First-principles data

## 4H-SiC (P63mc, no. 186), silicon-site gold, 4H, q = -3, Si site (4 × C at 1.89–1.90 Å)
DFT-r2SCAN results
remark: such values missed their lab check; the frozen core may make Si's shifts 10 to 20% too large
initial-state Si 2p binding-energy shift from the perfect crystal (mean over 7 atoms 3.1 Å from the defect's centre, the lower in value of 2 sorts there): -1.40 eV
initial-state Si 2p binding-energy shift from the perfect crystal (mean over 4 atoms 3.1 Å from the defect's centre, the higher in value of 2 sorts there): -1.34 eV